Simulation summary

We ran r2SCAN on r2SCAN+rVV10 geometries on a C atom (in C6H18ClInSbSi2; bonded to 3 H and Si; one of 6 alike) of the adsorbed product of the step O-InCl2* + Sb(SiMe3)3 → O-InCl(Sb(SiMe3)2)* + SiMe3Cl (earlier: InCl3 monomer binds at O-H and loses Cl as HCl) on low-cristobalite SiO₂ (101) facet terminated by single silanols at 4.9/nm² (coverage 0.61 per nm²) (remark: the product may have lower forms; less sure, as electrons probably drifted into a level that the hole pulls down) and found that its final-state partial charge on C from Bader analysis, including the charge of the core hole is -1.40 e and its Bader electrons gained by the adsorbate upon core-hole creation (overestimates the charge transfer) is 0.09.